Computed values

With r2SCAN, we obtain for PbHg2Ti10B16 (P3m1, no. 156) a net magnetic moment of 0.00 μB/atom.

Calculations on Nb replacing Zr in ZrGa2Se4 (P3m1, no. 156) with r2SCAN+rVV10, against HSE06's band edges (remark: relaxed again to a c axis 10% shorter than its try's) yield a defect's acceptor level, above the valence-band top of 0.49 eV and a defect's deepest level, from the nearer band edge of 0.19 eV.

With r2SCAN, we obtain for Al3MgLaC2N2 (C2/m, no. 12) a volume of 12.6 Å³/atom.

With r2SCANh, we obtain for CuIn15Si7O40S (Pm, no. 6) (remark: the magnetic order is undecided) a largest atomic moment of 0.41 μB and a magnetisation of 0.01 T.